{"compound": "SiH4 on pristine TiN(111) with an outermost Ti layer", "system": "coverage 1.08 per nm², reacted: split into SiH2 (on Ti) and 2 × H (on Ti), 2 Si-H bonds opened", "method": "r2SCAN+rVV10", "remark": "the slab's magnetism is unchecked; the slab's magnetism is probably much exaggerated", "nonlocal dispersion component of E_ads [eV]": -0.25}
{"compound": "Zn(C2H5)2 on bare Ir(111)", "system": "coverage 0.98 per nm², reacted: split into ZnC2H5 (on Ir) and C2H5 (on Ir), 1 Zn-C bond opened", "method": "r2SCAN+rVV10", "nonlocal dispersion component of E_ads [eV]": -0.64}
{"compound": "SiH3(NMe2) adsorbed on bare Ni(111)", "system": "coverage 1.20 per nm², reacted: split into SiC2H8N (on Ni) and H (on Ni), 1 Si-H bond opened", "method": "r2SCAN+rVV10", "nonlocal dispersion component of E_ads [eV]": -0.57}
{"compound": "F2/Si(100)-(2×1)-H (one H bonded to each dimer atom)", "system": "coverage 0.85 per nm², reacted: split into 2 × F (on Si), 1 F-F bond opened", "method": "r2SCAN+rVV10", "nonlocal dispersion component of E_ads [eV]": -0.10}